First-principles data

According to r2SCAN+rVV10, Mg3FeO5H (space group No. 164) has a formation energy from the elements of -2.37 eV/atom.
According to DFT-PBE, BaLuCuS3 (space group Cmcm) has a formation energy from the elements of -1.70 eV/atom.
At the r2SCAN+U level, cobalt(II) fluoride (space group No. 225) shows a formation energy from the elements of -2.33 eV/atom. Measurements on CoF2 (P42/mnm) find a formation enthalpy of -692 kJ/mol, or -2.391 eV/atom (single crystal, 298 K).
At the r2SCAN+D4 level, C8H7ONS (space group No. 7) shows a formation energy from the elements of -0.09 eV/atom.